Within r2SCAN, Ni incorporated on the Rh sublattice in LiScRhSb in F-43m, no. 216 (1 of 8 replaced) is found to have a unit cell dimension a of 6.399 Å, a doped-site bond distance d_avg, averaged over the 8 nearest neighbours of 2.737 Å and a relative change in mean atomic volume of -0.361 %.
Within PBEsol, Fe incorporated on the Mn sublattice in HfMnPd6 in P63/mmc, no. 194 (1 of 4 replaced) is found to have a unit cell dimension a of 5.541 Å, a c lattice constant of 8.984 Å, a doped-site bond distance d_avg, averaged over the 12 nearest neighbours of 2.754 Å and a relative change in mean atomic volume of -0.130 %.
Within r2SCAN, NiAu4Zn3 in P4/mmm, no. 123 is found to have a unit cell dimension a of 3.148 Å and a c lattice constant of 12.22 Å.
Au incorporated on the Co sublattice (next to 6 Co, 2 Pd and 4 Pt) in Co5Pt2Pd in I4/mmm, no. 139 (1 of 20 replaced) was studied in r2SCAN (remark: doubtful: the cells may differ in a second way, such as a distortion that only some of them made, so their differences needn't come from the stated change), where its unit cell dimension a equals 5.305 Å, its c lattice constant equals 7.390 Å and its relative change in mean atomic volume equals 1.117 %.
Li incorporated on the Ni sublattice in ScMnNi4 in F-43m, no. 216 (1 of 16 replaced) was studied in r2SCAN, where its unit cell dimension a equals 6.739 Å, its doped-site bond distance d_avg, averaged over the 6 nearest neighbours equals 2.379 Å and its relative change in mean atomic volume equals 0.449 %.
Within r2SCAN, Mn substituting for Cu in LaCu2Zn2 in I4/mmm (1 in 10) is found to have a unit cell dimension a of 4.193 Å, a c lattice constant of 10.42 Å, a doped-site bond distance d_avg, averaged over the 5 nearest neighbours of 2.583 Å and a relative change in mean atomic volume of 1.225 %.
Within r2SCAN, Ir incorporated on the Rh sublattice (site 3 of 3) in LaRh3 in C2/m, no. 12 (1 of 27 replaced) is found to have a unit cell dimension a of 9.227 Å, a b of 5.314 Å, a c lattice constant of 9.368 Å, a doped-site bond distance d_avg, averaged over the 7 nearest neighbours of 2.655 Å and a relative change in mean atomic volume of 0.088 %.
Si incorporated on the P sublattice (next to 4 Al) in In3Al3P2As4 in P3m1, no. 156 (1 of 6 replaced) was studied in r2SCAN, where its unit cell dimension a equals 4.113 Å, its c lattice constant equals 20.35 Å, its doped-site bond distance d_avg, averaged over the 4 nearest neighbours equals 2.465 Å and its relative change in mean atomic volume equals 0.582 %.
MnPSe4 in C2/m, no. 12 was studied in rVV10, where its unit cell dimension a equals 11.98 Å, its b equals 3.554 Å and its c lattice constant equals 6.236 Å.
Au incorporated on the Ir sublattice in V6IrNi in Pm-3, no. 200 (1 of 4 replaced) was studied in r2SCAN, where its unit cell dimension a equals 4.712 Å, its doped-site bond distance d_avg, averaged over the 12 nearest neighbours equals 2.680 Å and its relative change in mean atomic volume equals 0.738 %.
Within r2SCAN, cadmium gallate (CdGa2O4) in Ama2, no. 40 is found to have a unit cell dimension a of 8.334 Å, a b of 8.451 Å and a c lattice constant of 5.270 Å.
A (110) film of Pt3Ag7 (t_film ≈ 9 Å, surface ∥ parent {111}_cubic) was studied in PBEsol, where its unit cell dimension a equals 4.923 Å, its b equals 14.12 Å, its avg. NN distance rNN equals 2.763 Å and its thickness d from the bottommost to the topmost atom equals 7.078 Å.
Ga incorporated on the Se sublattice in silver selenite (Ag2SeO3) in P21/c, no. 14 (1 of 8 replaced) was studied in HSE06, where its unit cell dimension a equals 4.971 Å, its b equals 10.36 Å, its c lattice constant equals 7.199 Å, its doped-site bond distance d_avg, averaged over the 3 nearest neighbours equals 1.831 Å and its relative change in mean atomic volume equals -0.641 %.
Within r2SCAN, Mo substituting for W in V6WGe in Pm-3 (1 in 4) is found to have a unit cell dimension a of 4.785 Å, a doped-site bond distance d_avg, averaged over the 12 nearest neighbours of 2.668 Å and a relative change in mean atomic volume of -0.119 %.
Ga incorporated on the Zn sublattice (6-fold site) in Zn2VO4 in Imma, no. 74 (1 of 8 replaced) was studied in r2SCAN, where its unit cell dimension a equals 5.926 Å, its b equals 5.932 Å, its c lattice constant equals 8.384 Å, its doped-site bond distance d_avg, averaged over the 6 nearest neighbours equals 1.984 Å and its relative change in mean atomic volume equals -0.304 %.
K substituting for Ba (next to 2 Ag and 10 Ga) in Ba2AgGa3 in Fmmm (1 in 8) was studied in r2SCAN, where its unit cell dimension a equals 9.053 Å, its b equals 9.866 Å, its c lattice constant equals 15.67 Å, its doped-site bond distance d_avg, averaged over the 12 nearest neighbours equals 3.590 Å and its relative change in mean atomic volume equals -0.263 %.